formula	space group	theory	remark	polycrystalline transverse sound velocity [km/s]	θD from the mean sound velocity [K]
NbAl	P21/m	r²SCAN	-	3.348	436.1
Ni4In7Sn	P-43m	MACE-MPA-0 (machine-learned potential)	-	2.132	259.6
Cd2AsP3	C2	GGA-PBEsol	-	2.309	271.8
NbV3O10	P1	HSE06	-	1.838	228.4
Ca3Zn3BiSb2H3	R3	PET-MAD-S 1.6+D3(BJ) (machine-learned potential)	-	2.301	283.0
Zr2Ta5NbO12	P1	SevenNet-0 (machine-learned potential)	-	2.280	313.8
Mg2Mn2Ti	I4/mmm	GGA-PBEsol	doubtful	3.522	462.5
Zn3CdSb4P4	P1	MACE-MPA-0 (machine-learned potential)	-	1.730	197.0